Within r2SCAN+rVV10, an unsupported 3-cation-layer HfO₂ (110) slab cleaved from the cubic Fm-3m phase (clean surface, symmetry-constrained) (remark: not checked against measurements; keeps its phase only while its symmetry is held) is found to have an average net cation charge from Bader analysis in cation layer 1 from the surface, mean of both surfaces of 2.62 e and an average net cation charge from Bader analysis in cation layer 2 from the surface, mean of both surfaces of 2.69 e. Within r2SCAN+rVV10, a free-standing (001) film of 6 cation layers cut from polar orthorhombic (Pca21) ZrO2 (polar axis c, with 1 HCl taken up on each face per 27 Å² cell, faces named by its polarization as cut) (remark: not checked against measurements; the film left that phase as it relaxed, and what it became depends on the search) is found to have an average Bader charge per cation in cation layer 1 from the P+ surface of 2.62 e, an average Bader charge per cation in cation layer 2 from the P+ surface of 2.67 e, an average Bader charge per cation in cation layer 3 from the P+ surface of 2.68 e, an average Bader charge per cation in cation layer 4 from the P+ surface of 2.68 e, an average Bader charge per cation in cation layer 5 from the P+ surface of 2.67 e and an average Bader charge per cation in cation layer 6 from the P+ surface of 2.62 e. Within r2SCAN+rVV10, a free-standing (010) film of 6 cation layers cut from monoclinic (P21/c) Hf0.5Zr0.5O2 (Hf and Zr in alternate planes, with 2 HCl taken up on each face per 27 Å² cell) (remark: not checked against measurements) is found to have an average net cation charge from Bader analysis in cation layer 1 from the surface, mean of both surfaces of 2.62 e, an average net cation charge from Bader analysis in cation layer 2 from the surface, mean of both surfaces of 2.66 e and an average net cation charge from Bader analysis in cation layer 3 from the surface, mean of both surfaces of 2.66 e. an isolated GaN(0001) slab of 3 cation planes built from the P6_3mc wurtzite phase (2×2 surface unit cell (35 Å²) with 3 each of OH⁻ and H⁺ adsorbed on the positive and negative sides, respectively) was studied in r2SCAN+rVV10 (remark: not checked against measurements), where its average Bader charge per cation in cation layer 1 from the P+ surface equals 1.69 e, its average Bader charge per cation in cation layer 2 from the P+ surface equals 1.62 e and its average Bader charge per cation in cation layer 3 from the P+ surface equals 1.63 e. Within r2SCAN+rVV10, an unsupported (101) slab of rutile TiO₂ (space group P42/mnm) containing 6 cation layers (under +2% biaxial strain, clean surfaces) (remark: not checked against measurements) is found to have an average net cation charge from Bader analysis in cation layer 1 from the surface, mean of both surfaces of 2.28 e, an average net cation charge from Bader analysis in cation layer 2 from the surface, mean of both surfaces of 2.35 e and an average net cation charge from Bader analysis in cation layer 3 from the surface, mean of both surfaces of 2.35 e. an unsupported (110) nanosheet of 10 cation layers taken from cubic rock-salt MgO (Fm-3m) (2 by 2 cell, each surface having taken up 3 H₂O for every 50 Å²) was studied in r2SCAN+rVV10 (remark: not checked against measurements; sensitive to the arrangement of H), where its average cation Bader charge in cation layer 1 (counted from the surface with the higher vacuum level) equals 1.67 e, its average cation Bader charge in cation layer 2 (counted from the surface with the higher vacuum level) equals 1.67 e, its average cation Bader charge in cation layer 3 (counted from the surface with the higher vacuum level) equals 1.67 e, its average cation Bader charge in cation layer 4 (counted from the surface with the higher vacuum level) equals 1.67 e, its average cation Bader charge in cation layer 5 (counted from the surface with the higher vacuum level) equals 1.67 e and its average cation Bader charge in cation layer 6 (counted from the surface with the higher vacuum level) equals 1.67 e. Within r2SCAN+rVV10, a free-standing (001) film of 16 cation layers cut from rutile (P42/mnm) SnO2 (bare) (remark: not checked against measurements) is found to have an average net cation charge from Bader analysis in cation layer 1 from the surface, mean of both surfaces of 2.35 e, an average net cation charge from Bader analysis in cation layer 2 from the surface, mean of both surfaces of 2.58 e, an average net cation charge from Bader analysis in cation layer 3 from the surface, mean of both surfaces of 2.60 e, an average net cation charge from Bader analysis in cation layer 4 from the surface, mean of both surfaces of 2.60 e, an average net cation charge from Bader analysis in cation layer 5 from the surface, mean of both surfaces of 2.60 e and an average net cation charge from Bader analysis in cation layer 6 from the surface, mean of both surfaces of 2.60 e. a free-standing α-PbO₂-type (Pbcn) GeO₂(001) slab with 4 cation layers (bare slab, Miller indices for a 4.3 × 5.3 × 4.8 Å cell) was studied in r2SCAN+rVV10 (remark: not checked against measurements; it may have no barrier to the lower form; only metastable), where its average net cation charge from Bader analysis in cation layer 1 from the surface, mean of both surfaces equals 2.47 e and its average net cation charge from Bader analysis in cation layer 2 from the surface, mean of both surfaces equals 2.58 e. a free-standing (0001) film of 8 cation layers cut from α (corundum, R-3c) Al2O3 (indexed on a 4.8 × 4.8 × 13.0 Å cell, with 1 × (O replaced by NH) on each face per 20 Å² cell) was studied in r2SCAN+rVV10 (remark: not checked against measurements), where its average net cation charge from Bader analysis in cation layer 1 from the surface, mean of both surfaces equals 2.46 e, its average net cation charge from Bader analysis in cation layer 2 from the surface, mean of both surfaces equals 2.51 e, its average net cation charge from Bader analysis in cation layer 3 from the surface, mean of both surfaces equals 2.52 e and its average net cation charge from Bader analysis in cation layer 4 from the surface, mean of both surfaces equals 2.52 e.